DFT results

DFT (r2SCAN) run on amorphous silicon aluminum hafnium oxynitride (Al/(Si+Al+Hf) = 0.31, Hf/(Si+Al+Hf) = 0.29, N/(N+O) = 0.5) (remark: a learned potential made the glass) finished: static dielectric constant ε_0 = 11.7
DFT (r2SCAN) run on a-Hf0.46Mg0.36Zr0.18O1.64 (remark: a learned potential made the glass) finished: static dielectric constant ε_0 = 18.8
DFT (r2SCAN) run on a-Hf0.88Ta0.12O2.06 (remark: a learned potential made the glass) finished: static dielectric constant ε_0 = 20.1
DFT (r2SCAN) run on a-In0.72Ge0.28O1.64 (remark: a learned potential made the glass) finished: static dielectric constant ε_0 = 13.9
DFT (r2SCAN) run on a-Ge0.5Zn0.4Ga0.1O1.55 (remark: a learned potential made the glass) finished: static dielectric constant ε_0 = 10.8
DFT (r2SCAN) run on amorphous Hf54La24Al11Ti11 oxide (remark: a learned potential made the glass) finished: static dielectric constant ε_0 = 20.6
DFT (r2SCAN) run on amorphous Sn71In17Al12 oxide (remark: a learned potential made the glass) finished: static dielectric constant ε_0 = 13.8
DFT (r2SCAN) run on a-Ga0.46Zn0.37W0.17O1.57 (remark: a learned potential made the glass) finished: static dielectric constant ε_0 = 12.1
DFT (r2SCAN) run on amorphous silicon yttrium magnesium oxynitride (Y/(Si+Y+Mg) = 0.14, Mg/(Si+Y+Mg) = 0.06, N/(N+O) = 0.5) (remark: a learned potential made the glass) finished: static dielectric constant ε_0 = 8.83
DFT (r2SCAN) run on a-Ge0.39Se0.61 (remark: a learned potential made the glass) finished: static dielectric constant ε_0 = 12.9
DFT (r2SCAN) run on a-Nb0.72Ta0.21Ti0.07O2.465 (remark: a learned potential made the glass) finished: static dielectric constant ε_0 = 25.4
DFT (r2SCAN) run on a-In0.66Hf0.28Zn0.06O1.61 (remark: a learned potential made the glass) finished: static dielectric constant ε_0 = 16.7